First-principles data

Q: What does vdW-DF-cx give for a (001) slab of Sc6Ru5Co (Immm) (d_slab = 20.0 Å)?
A: The density of states within about 0.2 eV of the Fermi level is 0.891 states/eV per atom.

Task: estimate the r²SCAN result for In3AlP2As2 (Fmm2).
Answer: shear modulus (Hill average) 35.36 GPa, Young's modulus (Hill average) 90.38 GPa, Poisson's ratio (Hill average) 0.278, Vickers hardness (empirical estimate) 5.340 GPa, longitudinal speed of sound in a polycrystal 4.926 km/s and transverse speed of sound in a polycrystal 2.732 km/s

Q: What does MACE-MPA-0 (machine-learned potential) give for YCoNi3Sn6 (Cm)?
A: The bulk modulus is 87 GPa.

Q: What does r²SCAN give for a gold substitutional on palladium (Au_{Pd}) in SrCa2Pd2 (P4/mbm) (1/12 substitution)?
A: The density of states within about 0.4 eV of the Fermi level is 0.423 states/eV per atom.

Q: What does HSE give for a manganese substitutional on tin (Mn_{Sn}) in ilmenite CdSnO3 (R-3) (1/8 substitution)?
A: The theoretical widest gap near the Fermi level is 2.885 eV, the theoretical gap between filled and empty levels is 2.885 eV, the net spin moment of the cell is 3 μB and the largest spin moment on one atom is 2.821 μB.
Experiment gives undoped CdSnO3 (ilmenite, R-3) a band gap of 3.07 eV.

Task: estimate the HSE result for a 2D form of ScBr3.
Answer: electron affinity 3.6 eV

Task: estimate the DFT-LDA result for Ca2Pt2SiGe (P21) (remark: doubtful: it includes the strain energy of another functional's geometry).
Answer: energy of mixing from CaPtSi and CaPtGe in the P213 structure -4.505 meV/atom

Q: What does GGA-PBEsol give for K4NaLiP2 (C2/m)?
A: The energy of formation is -0.3 eV/atom.

Q: What does HSE give for Li substituting for Cu in L12 PdCu3 (Pm-3m) (8.33% Li)?
A: The density of states within about 0.4 eV of the Fermi level is 0.217 states/eV per atom.

Q: What does HSE06+D3(BJ) give for W3VS4Te4 (P3m1)?
A: The spin polarisation near the Fermi level is -39.90 % and the largest spin moment on one atom is 1.244 μB.

Task: estimate the HSE result for BaAl2Ge2 (Fmmm).
Answer: density of states within about 0.4 eV of the Fermi level 0.169 states/eV per atom

Q: What does BEEF-vdW give for AgCuHgSiSe4 (I-4)?
A: The theoretical gap between filled and empty levels is 0.000 eV.

Q: What does r²SCAN give for Zn5SSe2Te2 (Cm)?
A: The theoretical band gap is 1.5 eV.

Task: estimate the HSE result for a neutral gallium-on-yttrium antisite defect (Ga_{Y}) in Y2Cu4GaAl3 (P-4m2) (30 atoms per supercell).
Answer: density of states within about 0.4 eV of the Fermi level 0.352 states/eV per atom

Q: What does HSE give for a selenium substitutional on tellurium (Se_{Te}) (site 2 of 4) in Cd3Hg3S2Te4 (Pm) (1/8 substitution)?
A: The substitution energy is -0.2 eV.

Q: What does HSE give for a (11-20) slab of Hf2CN4 (P-3m1) (d_slab = 5.3 Å)?
A: The theoretical band gap is 2.5 eV.